Computed values

compound  symmetry  case  method  remark  result
gas-phase reaction SbH2(OH) → SbH + H2O  -  -  ωB97M-V//PBE0-D3(BJ) in PySCF  not checked against measurements; the products need a change of spin  enthalpy of activation at 298 K (one step) 204.8 kJ mol⁻¹
(H₂)_i in a-GaZnO (Ga:Zn = 1:1)  -  void-adjacent site average, EF = E_CBM, vs. H₂(g)  HSE06  a learned potential made the glass; not checked against measurements  formation energy of intact H₂ in charge state 0 0.23 eV
second transition state in the aqueous cleavage of the Si-O bond of Si(OH)F2-OH by HF with H3O⁺  -  3 further explicit waters, etchant at 1 mol/L, its parts already together, associative path; at this point: H transfer  B3LYP-D4/C-PCM  -  r(Si–O_leaving) 1.688 angstrom; unsigned wavenumber of the imaginary mode 333 cm^-1
subsurface interstitial Cl under the Al-terminated θ-CuAl2(001) surface  -  1.4 Cl atoms/nm², most stable site 2.15 to 4.3 Å deep  r²SCAN+rVV10 on rescaled rev-vdW-DF2 geometries  the same calculation in rev-vdW-DF2 missed its lab check on pure metals; metastable, as a structure with a displaced host atom lies lower  Cl absorption energy relative to gas-phase HCl − ½ H₂ (negative = exothermic) 2.70 eV; relative energy (on-surface chlorine taken as zero) 4.30 eV
C₆H₆ adlayer on Al-terminated Al₃Ti(110)  -  1.87 nm² of surface per periodic cell  rev-vdW-DF2  at best metastable in rev-vdW-DF2; a forced packing, past saturation  work function Φ at 4.3 nm⁻² 4.17 eV
amorphous TiO2 with 4.1 OH per nm²  -  inhibitor layer of butylphosphonic acid (bound by BuPO3H2 + OH* → PC4H10O3* + H2O), 1.46 nm² cell  rev-vdW-DF2//r²SCAN+rVV10  r2SCAN+rVV10 missed its lab check on layers' densities and losses; one patch of a glass that a learned potential made  saturation coverage, until sites run out or further molecules gain over 1.1 eV less than the first 3.4 molecules per nm²
surface dissociation step AlH₂(CH₂CHCH₂)* + * → AlH(CH₂CHCH₂)* + H* on Al/Ir-terminated IrAl(110)  -  -  harmonic transition-state theory on r²SCAN+rVV10//rev-vdW-DF2  the same calculation in rev-vdW-DF2 missed its lab check on barriers; a bond is so stretched that an adsorbate may be little more than its pieces  lg(k_fwd/s⁻¹) at 200 °C 12.1; lg(k_fwd/s⁻¹) at 300 °C 12.3; lg(k_fwd/s⁻¹) at 400 °C 12.4
GaP (gallium(III) phosphide)  F4̄3m  hexagonal stacking inclusion, four layers thick, on (111), both boundaries taken together  PBEsol on r²SCAN geometries  -  potential energy offset for electrons across the fault, cation-face side minus anion-face side -0.021 eV
AlN (aluminium nitride)  -  aluminum-site carbon (C(Al)), +1 charge state, excluding phonon scattering by free carriers, isotropic average  r²SCAN + T-matrix and Boltzmann transport  this method missed its lab check on dopants that give free carriers; the defect's scattering is probably a little low  defect concentration for a 10% reduction in lattice thermal conductivity at 300 K 2.2e+19 cm^-3; defect concentration for a 50% reduction in lattice thermal conductivity at 300 K 3.7e+20 cm^-3
c-indium sesquioxide  -  cobalt in an interstitial position (Coᵢ)  G0W0@r²SCAN + r²SCAN relaxation energies  a lower state may be missing; less sure for a partly filled d or f shell; a charge may not be stable; an unsure finite-size correction; the carriers may be the host's own; the host's gap may be too narrow; not converged with the cell's size; not checked against measurements  E(3+/4+) - E_VBM -0.15 eV
zinc blende Ge₀.₅Si₀.₅  F4̄3m  silicon-site niobium (Nb(Si)), modeled as ordered, net defect charge -1 e, 2S = 2, defects at 1 × 10²⁶ m⁻³, scattering by free carriers omitted  HSE06 (partly with r²SCAN force constants) + T-matrix and Boltzmann transport  the same calculation in r2SCAN missed its lab check on dopants that give free carriers; leaves out scattering by the defect's spin or reorientation; from a small supercell, whose images affect the defect strongly; the real, disordered material conducts heat much less well  reduction in lattice thermal conductivity at 300 K 68 %; defect-induced thermal resistivity at 300 K 16 m K/kW
Si (elemental silicon)  -  sodium in an interstitial position complexed with substitutional platinum (Naᵢ–Pt(Si)), net magnetization 1 μB (q = 0), 0 μB (q = -1)  DD-r²SCAN  the spin is unsure  E(−/0) - E_VBM 0.90 eV; E_CBM - E(−/0) 0.25 eV
fcc Cu asymmetric Σ75 grain boundary (3 4̄ 0)/(2 1̄1 10) (52.2°) with interstitial O  -  rank 50 among 96 sites, lowest MLIP energy first, solute density 1.04 nm⁻²  r²SCAN + Landauer transport  this method missed its lab check on pure metals' clean boundaries  impurity-induced excess boundary resistance (resistance × area) 0.122 fΩ m²; specific resistance 0.318 fΩ m²; ⟨R⟩, average electron reflection probability 27.1 %; Landauer–Büttiker conductance per unit area 0.8519 ×10¹⁵ S/m²
gas-phase reaction Mg(MeCp)2 → Mg(MeCp) + MeCp  -  -  a collision-limit estimate on CCSD(T)//PBE0-D3(BJ)  not checked against measurements  log10 of the upper limit to the high-pressure-limit rate constant (s⁻¹) at 200 °C -16.7; log10 of the upper limit to the high-pressure-limit rate constant (s⁻¹) at 300 °C -10.3; log10 of the upper limit to the high-pressure-limit rate constant (s⁻¹) at 400 °C -5.8
monoclinic zirconium oxide  -  oxygen-site tellurium (Te(O)), 4-coordinate O site, mean O–Zr bond length 2.21 Å, spin-only moments 1 μB (charge +3) and 0 μB (charge +2), charge +2 in a higher-lying local minimum  HISS  it has rearranged away from the named sites; one charge is never the lowest (negative U); the host also self-traps holes; such values missed their lab check  free-to-bound emission linewidth at 0 K (hole capture in charge state +2) 0.50 eV
electron-induced heterolytic cleavage YHCl₂ → YHCl⁺ + Cl⁻ in the gas phase  -  -  B2GP-PLYP-D3(BJ)//ωB97X-D3(BJ)  not checked against measurements  0 K thermochemical threshold energy 8.23 eV
dissociation of adsorbed CH₂C(O)CHCC to adsorbed CH₂CCHCC and O on Sc/Si-terminated ScSi(010) (unit cell with c < a < b)  -  -  RPBE//rev-vdW-DF2  not checked against measurements; the program warned about an electronic state  ΔE of reaction with adsorbates at infinite separation -0.10 eV
SiO₂(101) (α-cristobalite, single SiOH: 4.9 nm⁻²)  -  S atom (in C2H5S; bonded to C, and to Si of the surface; accepting an H bond from O) of the adsorbed product of the step OH* + EtSH → SEt* + H2O, at a coverage of 0.61/nm²  HSE06 ΔSCF on r²SCAN+rVV10 geometries  its lab check passed, but had no case like this; the product may have lower forms  sulfur 2p3/2 ionisation energy referred to the adsorbate-free surface's vacuum level after calibration against a single measured line 168.55 eV
gas-phase dissociation CH2NH2 → CH2=NH + H  -  parent molecule: aminomethyl radical  PBE0-D3(BJ)//ωB97X-D3(BJ)  not checked against measurements  bond dissociation energy at 0 K 1.74 eV
gas-phase dissociative electron attachment e⁻ + Nb(NEt2)3 → Nb(NEt2)2⁻ + NEt2  -  -  r²SCAN-D4//ωB97X-D3(BJ)  not checked against measurements  0 K thermochemical threshold energy 2.90 eV
gas-phase DI process e⁻ + GeCl₃(OSiH₃) → 2e⁻ + GeCl₃⁺ + SiH₃O  -  -  ωB97M-V//ωB97X-D3(BJ)  not checked against measurements  0 K thermochemical threshold energy 12.77 eV
gaseous CoH2F⁻  -  quartet, anion of: fluorodihydridocobalt  ωB97X-D3(BJ)  a structure keeps a stray imaginary mode  harmonic vibrational frequency of mode 2 of 6 (ascending order) 363 cm^-1; harmonic vibrational frequency of mode 3 of 6 (ascending order) 498 cm^-1; harmonic vibrational frequency of mode 4 of 6 (ascending order) 581 cm^-1; harmonic vibrational frequency of mode 5 of 6 (ascending order) 1403 cm^-1; harmonic vibrational frequency of mode 6 of 6 (ascending order) 1433 cm^-1
amorphous In-Ga-Zn oxide (In:Ga:Zn = 5:1:6)  -  O atom (bonded to 2 In and 2 Zn; 3.08 Å from the defect) at interstitial H (charge +1; as a hydroxyl; nearest metals Zn at 2.2 Å, Zn at 2.5 Å, In at 2.6 Å, In at 2.7 Å and Ga at 2.9 Å)  HSE06 on r²SCAN geometries  such values missed their lab check; a learned potential made the glass  electric quadrupole coupling constant C_Q of the O-17 nucleus 3.69 MHz
a-InGaZnO₄ (cooling rate 270 K/ps)  -  O atom (bonded to 2 In, 1 Ga and 1 Zn; 3.25 Å from the defect) at an O vacancy (charge 0; the missing O was bonded to 1 In, 2 Ga and 1 Zn; nearest metals In at 1.2 Å, Ga at 1.7 Å, Ga at 2.3 Å, Zn at 2.6 Å and In at 3.6 Å)  r²SCAN  such values missed their lab check; a learned potential made the glass  electric quadrupole coupling constant C_Q of the O-17 nucleus 2.15 MHz; asymmetry parameter η of the electric field gradient tensor 0.70
electron-attachment-induced cleavage of vapor-phase PtCl₂(CO)₂ into neutral PtCl(CO)₂ and the atomic chlorine anion  -  -  r²SCAN-D4//ωB97X-D3(BJ)  not checked against measurements  0 K thermochemical threshold energy -0.20 eV
α-aluminium oxide  -  molybdenum in an interstitial position (Moᵢ), lowest-energy configuration for each charge state  r²SCAN  the supercell may bias an open shell's anisotropy; not checked against measurements  lowest principal elastic dipole moment at charge +2 and EF = Ev (positive sign: defect expands the lattice) 24.7 eV; middle principal elastic dipole moment at charge +2, Fermi level at VBM (sign convention: positive expands the crystal) 24.7 eV; P1 in the +2 charge state for EF = Ev (elastic dipole principal values ordered P1 ≥ P2 ≥ P3, positive for dilatation of the crystal) 45.4 eV
the aqueous cleavage of the Si-F bond of Si(OH)3-F by HO2⁻ (keeping its O-O bond)  -  3 further explicit waters, etchant at 1 mol/L, associative path  LC-ωPBE-D3(BJ)/SMD//B3LYP-D4  this method missed its lab check; the change with temperature is unreliable  common logarithm of the transition-state theory (TST) rate per bond per second in 1 molar etchant at 80 °C 7.7
aqueous cleavage of the Ga-O bond of Ga(OH)2(H2O)-OIn(OH)2(H2O) (a cluster model of an oxide of In, Ga, Zn or Sn, such as IGZO or ITO) by oxalic acid  -  microsolvated by 3 extra waters, 1 mol/L etchant, metal binds the entering ligand first  B3LYP-D4/C-PCM  this method missed its lab check; the metal has fewer neighbors than in many solids, so may react far more easily than its film; the metal may hold too few waters; ωB97M-V's barriers on metals are below measured ones; forms with a further bridge, which can be much lower, were left out  rise in G at 25 °C evaluated between the same two points as the ωB97M-V barrier 40.6 kJ mol⁻¹
HfSiO₄ (hafnium orthosilicate)  I4₁/amd  Inᵢ diffusion, path: the lowest for long-range travel along one line, charge +3  r²SCAN  not checked against measurements  migration barrier 0.28 eV
t-Hf₀.₅Zr₀.₅O₂:Ba (P42/nmc) with 9.38% Ba on the cation sublattice and 4.69% charge-compensating V_O on the O sublattice  -  unstressed, disorder represented by a single Zr₁₅Hf₁₄Ba₃O₆₁ quasirandom cell  r²SCAN+rVV10  the tetragonal cell is distorted, and is tetragonal only on average  mean Born effective charge on Ba atoms 2.84 e; mean Born effective charge on Hf atoms 5.22 e; mean Born effective charge on Zr atoms 5.35 e; mean Born effective charge on O atoms -2.65 e
SiC (carborundum)  P6₃mc  (0001) 1SSF(3,1), 4H, Zhdanov sequence towards the Si face, 3% out-of-plane compression, work done against this fixed stress included  r²SCAN  -  dilatation normal to the fault plane 0.003 angstrom; potential energy offset for electrons across the fault, cation-face side minus anion-face side -0.008 eV
the gas-phase dissociative ionization e⁻ + BCl2(OMe) → BCl2 + OCH3⁺ (rearranged) + 2 e⁻  -  -  r²SCAN-D4//ωB97X-D3(BJ)  not checked against measurements  0 K thermochemical threshold energy 12.88 eV